Calculated properties

Crystal  Case  Functional  Remark  Result
gaseous In(NMe3)  name: (trimethylamine)indium  PBE0-D3(BJ)//ωB97X-D3(BJ)  not checked against measurements; more diffuse functions might bind the anion more; the ion is at best metastable  negative-ion vertical detachment energy 0.13 eV
gaseous ReO2Cl  name: chlorodioxorhenium  ωB97M-V//ωB97X-D3(BJ)  not checked against measurements; spin-contaminated  negative-ion vertical detachment energy 2.78 eV
gaseous SeCl(SMe)  name: chloro(methanethiolato)selenium  CCSD(T)//ωB97X-D3(BJ)  not checked against measurements; spin-contaminated  negative-ion vertical detachment energy 2.89 eV
gaseous TaS  name: tantalum monosulfide  CCSD(T)//ωB97X-D3(BJ)  not checked against measurements; includes a large, rough spin-orbit shift  negative-ion vertical detachment energy 1.26 eV
gaseous MoCl3(PMe3)  name: trichloro(trimethylphosphine)molybdenum  PBE0-D3(BJ)//ωB97X-D3(BJ)  not checked against measurements  negative-ion vertical detachment energy 2.90 eV
gaseous GeMe2I2  name: diiododimethylgermane  ωB97M-V//ωB97X-D3(BJ)  not checked against measurements; probably a little low, as the bonds to iodine come out too short  negative-ion vertical detachment energy 2.58 eV
gaseous WF6(SMe2)  name: (dimethyl sulfide)hexafluorotungsten  B2GP-PLYP-D3(BJ)//ωB97X-D3(BJ)  not checked against measurements; lacks the spin-orbit correction  negative-ion vertical detachment energy (ion made up of loosely held fragments) 3.61 eV
gaseous n-C3F7OCF=CF2  name: perfluoro(propyl vinyl ether)  ωB97M-V//ωB97X-D3(BJ)  not checked against measurements; spin-contaminated  negative-ion vertical detachment energy 2.41 eV
gaseous CoHCl2  name: dichlorohydridocobalt  B2GP-PLYP-D3(BJ)//ωB97X-D3(BJ)  not checked against measurements; not a one-electron transition, so may not be a spectrum's first strong band  negative-ion vertical detachment energy 4.36 eV
gaseous W(CO)(NH3)  name: ammine(carbonyl)tungsten  PBE0-D3(BJ)//ωB97X-D3(BJ)  not checked against measurements; an electronic state is unsure  negative-ion vertical detachment energy 0.77 eV
gaseous Ir(C5Me5)(CO)2  name: dicarbonyl(pentamethylcyclopentadienyl)iridium  r2SCAN-D4//ωB97X-D3(BJ)  not checked against measurements; the ion is at best metastable  negative-ion vertical detachment energy 1.05 eV
gaseous SiF4(NHMe2)  name: (dimethylamine)tetrafluorosilicon  ωB97M-V//ωB97X-D3(BJ)  not checked against measurements; the ion is at best metastable  negative-ion vertical detachment energy (ion made up of loosely held fragments) 2.54 eV
gaseous CrO2F  name: fluorodioxochromium  CCSD(T)//ωB97X-D3(BJ)  not checked against measurements  negative-ion vertical detachment energy 3.75 eV
gaseous BCl2(NMe2)  name: dichloro(dimethylamino)borane  B2GP-PLYP-D3(BJ)//ωB97X-D3(BJ)  not checked against measurements; the ion is at best metastable  negative-ion vertical detachment energy 0.64 eV
gaseous PtI3  name: platinum triiodide  PBE0-D3(BJ)//ωB97X-D3(BJ)  not checked against measurements; includes a large, rough spin-orbit shift; probably a little low, as the bonds to iodine come out too short  negative-ion vertical detachment energy 3.72 eV
gaseous RuH2Cl  name: chlorodihydridoruthenium  ωB97M-V//ωB97X-D3(BJ)  not checked against measurements  negative-ion vertical detachment energy 2.51 eV
gaseous RuMeF3  name: trifluoro(methyl)ruthenium  PBE0-D3(BJ)//ωB97X-D3(BJ)  not checked against measurements  negative-ion vertical detachment energy 3.73 eV
gaseous Si2H4  name: disilene  PBE0-D3(BJ)//ωB97X-D3(BJ)  not checked against measurements  negative-ion vertical detachment energy 1.74 eV
gaseous WF2(NH2)  name: amidodifluorotungsten  B2GP-PLYP-D3(BJ)//ωB97X-D3(BJ)  not checked against measurements; spin-contaminated  negative-ion vertical detachment energy 0.92 eV
gaseous CH2FCH2F  name: 1,2-difluoroethane  PBE0-D3(BJ)//ωB97X-D3(BJ)  not checked against measurements; the ion is at best metastable  negative-ion vertical detachment energy (ion made up of loosely held fragments) 3.62 eV
gaseous FeO(OH)  name: hydroxooxoiron  CCSD(T)//ωB97X-D3(BJ)  not checked against measurements  negative-ion vertical detachment energy 2.05 eV
gaseous Si(iBu)F3  name: trifluoro(isobutyl)silane  PBE0-D3(BJ)//ωB97X-D3(BJ)  not checked against measurements; the ion is at best metastable  negative-ion vertical detachment energy 1.75 eV
gaseous Zr(NH2)  name: amidozirconium  ωB97M-V//ωB97X-D3(BJ)  not checked against measurements; not a one-electron transition, so may not be a spectrum's first strong band  negative-ion vertical detachment energy 0.50 eV
gaseous GaH3(SMe2)  name: (dimethyl sulfide)trihydridogallium  ωB97M-V//ωB97X-D3(BJ)  not checked against measurements; the ion is at best metastable  negative-ion vertical detachment energy (ion made up of loosely held fragments) 1.11 eV
gaseous ZrO  name: zirconium monoxide  B2GP-PLYP-D3(BJ)//ωB97X-D3(BJ)  not checked against measurements  negative-ion vertical detachment energy 1.09 eV
gaseous TiF3Cl  name: chlorotrifluorotitanium  CCSD(T)//ωB97X-D3(BJ)  not checked against measurements; a large triples correction  negative-ion vertical detachment energy 2.86 eV
gaseous C6HF5  name: pentafluorobenzene  B2GP-PLYP-D3(BJ)//ωB97X-D3(BJ)  not checked against measurements  negative-ion vertical detachment energy 1.34 eV
gaseous CuCp(thf)  name: (cyclopentadienyl)(tetrahydrofuran)copper  ωB97M-V//ωB97X-D3(BJ)  not checked against measurements; the ion is at best metastable  negative-ion vertical detachment energy (ion made up of loosely held fragments) 1.30 eV
gaseous C3F6  name: hexafluoropropene  CCSD(T)//ωB97X-D3(BJ)  not checked against measurements  negative-ion vertical detachment energy 1.75 eV
gaseous WF(NH2)  name: amidofluorotungsten  ωB97M-V//ωB97X-D3(BJ)  not checked against measurements  negative-ion vertical detachment energy 1.31 eV
gaseous RhI3  name: rhodium triiodide  CCSD(T)//ωB97X-D3(BJ)  not checked against measurements; a ground state's spin is unsure; not a one-electron transition, so may not be a spectrum's first strong band; probably a little low, as the bonds to iodine come out too short  negative-ion vertical detachment energy 4.14 eV
gaseous IrCp(SMe2)  name: (cyclopentadienyl)(dimethyl sulfide)iridium  ωB97M-V//ωB97X-D3(BJ)  not checked against measurements; spin-contaminated  negative-ion vertical detachment energy 0.79 eV